DFT results

Within hybrid DFT (HSE06), a vacancy–vacancy defect pair (V_O–V_O) in monoclinic hafnium dioxide (charge +1, spin 1/2, on the O site with 4 Hf at a mean 2.20 Å and the O site with 3 Hf at a mean 2.08 Å, about C1 symmetry, nucleus: Hf with 5 O at 2.02 to 2.16 Å, 4.06 Å from the atom with the most spin) (remark: hardly checked against measurements for such a metal; the orbital term is left out, and may be large; the isotropic part lacks core polarization) is found to have a smallest-magnitude principal value of the ¹⁷⁷Hf hyperfine tensor of 35.4 MHz, a ¹⁷⁷Hf principal hyperfine coupling constant (middle by magnitude) of 37.5 MHz and a principal component of A(¹⁷⁷Hf) with the largest absolute value of 57.4 MHz.